Nb5GaSn2 (C2/c, #15) was studied in PET-MAD-S 1.6 (machine-learned potential), where its formation energy per atom equals -0.31 eV atom⁻¹.
Within r²SCAN+SOC, Nb4W2C5 (C2) (remark: doubtful: it includes the strain energy of another functional's geometry) is found to have a formation energy per atom of -0.45 eV atom⁻¹.
A nanosheet of PtNb2S6 (C2/m, #12) (1-layer) was studied in TM (remark: doubtful: it includes the strain energy of another functional's geometry), where its formation energy per atom equals -0.90 eV atom⁻¹.
VMoFe2 (P4/mmm, #123) was studied in r²SCAN-L (remark: doubtful: it includes the strain energy of another functional's geometry), where its formation energy per atom equals 0.05 eV atom⁻¹.
BaGaAlSe4 (P4/nbm, #125) was studied in PBEsol+D3 (remark: doubtful: it includes the strain energy of another functional's geometry), where its formation energy per atom equals -1.17 eV atom⁻¹.
La2Ni3Pd4 (Fmmm, #69) was studied in WC (remark: doubtful: it includes the strain energy of another functional's geometry), where its formation energy per atom equals -0.49 eV atom⁻¹.
Ir4AlIn2Sn3 (P2/m, #10) was studied in r²SCAN+rVV10, where its formation energy per atom equals -0.34 eV atom⁻¹.
Within hybrid DFT (HSE06), Rb2PdPtO4 (Amm2) (remark: doubtful: it includes the strain energy of another functional's geometry) is found to have a formation energy per atom of -0.80 eV atom⁻¹.
Within r²SCAN+rVV10, TiVGe (P4/nmm, #129) is found to have a formation energy per atom of -0.66 eV atom⁻¹.
Within SevenNet-l3i5 (machine-learned potential), Sr2Nb2O7 (Cmc21) is found to have a formation energy per atom of -2.86 eV atom⁻¹.
LaRhNiSnSb (P4/nmm) was studied in hybrid DFT (HSE06) (remark: doubtful: it includes the strain energy of another functional's geometry), where its formation energy per atom equals -0.91 eV atom⁻¹.
ZrFeRhGa (F-43m) was studied in DFT (r2SCAN), where its formation energy per atom equals -0.52 eV atom⁻¹.
Within DFT (PBEsol), MgCd2S3 (P-3m1) is found to have a formation energy per atom of -0.85 eV atom⁻¹.
LaNi4Ga6 (P-6m2, #187) was studied in DFT (r2SCAN), where its formation energy per atom equals -0.48 eV atom⁻¹.
Within r²SCAN+D3(BJ)+SOC, a nanosheet of ZnBi2F12 (P-1, #2) (1-layer) is found to have a formation energy per atom of -2.02 eV atom⁻¹.
Within PET-MAD-S 1.6 (machine-learned potential), SrMg2Rh (R3m) is found to have a formation energy per atom of -0.25 eV atom⁻¹.
Within WC, CsK4H5 (C2/m) (remark: doubtful: it includes the strain energy of another functional's geometry) is found to have a formation energy per atom of -0.33 eV atom⁻¹.
TiTaNb2C3 (R3m, #160) was studied in hybrid DFT (HSE06) (remark: doubtful: it includes the strain energy of another functional's geometry), where its formation energy per atom equals -0.76 eV atom⁻¹.
Within SevenNet-l3i5 (machine-learned potential), CoCuAl3 (R3m) is found to have a formation energy per atom of 0.01 eV atom⁻¹.
Within hybrid DFT (HSE06), ordered YHf0.5Zr0.5Zn6 (P-6m2, #187) (remark: doubtful: it includes the strain energy of another functional's geometry) is found to have a formation energy per atom of -0.27 eV atom⁻¹.
Sc4P3Se (Pm-3m, #221) was studied in MS2, where its formation energy per atom equals -1.67 eV atom⁻¹.
Within MS0, SnS (I4/m) (remark: doubtful: it includes the strain energy of another functional's geometry) is found to have a formation energy per atom of -0.33 eV atom⁻¹. Experiment gives SnS (Pnma) a formation enthalpy of -100 kJ/mol (298 K).
Within DFT (PBEsol), Ag3Hg2In3Te2Se6 (P1, #1) is found to have a formation energy per atom of -0.29 eV atom⁻¹.
V4CrMo4 (C2/m, #12) was studied in DFT (PBEsol), where its formation energy per atom equals -0.10 eV atom⁻¹.
Within MACE-MPA-0 (machine-learned potential), CoNiCu5 (C2/c, #15) is found to have a formation energy per atom of 0.09 eV atom⁻¹.
ordered CsCdBr2.5Cl0.5 (I4/mmm, #139) was studied in DFT (r2SCAN), where its formation energy per atom equals -1.61 eV atom⁻¹.
Within DFT (PBEsol), CsRh2As2 (I4/mmm, #139) is found to have a formation energy per atom of -0.61 eV atom⁻¹.
Within DFT (PBEsol), Mg3Ga (Pm-3m, #221) is found to have a formation energy per atom of -0.08 eV atom⁻¹.
Within r²SCAN+rVV10, ordered Sc2PSe0.75S0.25 (Fmm2, #42) (remark: doubtful: it includes the strain energy of another functional's geometry) is found to have a formation energy per atom of -1.92 eV atom⁻¹.
Ti2Rh (I4/mmm, #139) was studied in DFT (LDA) (remark: doubtful: it includes the strain energy of another functional's geometry), where its formation energy per atom equals -0.62 eV atom⁻¹.
PdAl (P213) was studied in optB88-vdW (remark: doubtful: it includes the strain energy of another functional's geometry), where its formation energy per atom equals -0.89 eV atom⁻¹. Measurements on PdAl (phase not stated) find a formation enthalpy of -185 kJ/mol.
Within MACE-MPA-0 (machine-learned potential), Ba2SrAg (Pnma) is found to have a formation energy per atom of -0.15 eV atom⁻¹.